| Formula | Space group | Case | Functional | Result |
|---|---|---|---|---|
| Pt3Se4Te2 | P3m1 | +2% (0001) biaxial strain | rev-vdW-DF2 | density of states N(E) averaged over approximately EF ± 0.2 eV 0.341 states/eV per atom; mean in-plane stress σ∥ (positive = tensile) 3.137 GPa |
| Hg2SSe | P3m1 | -2% (0001) biaxial strain | Stillinger-Weber (force field) | lowest optical-branch frequency at the BZ center (negative for an imaginary mode) 49.81 1/cm |
| In4P2AsSb | Cm | - | PBE+D3 | mean atomic volume 29.4 Å³ per atom |
| Hg2MgSTe2 | Imm2 | +2% [100] uniaxial strain | mBJ | calculated smallest valence-to-conduction band gap at the same k-point 0.799 eV |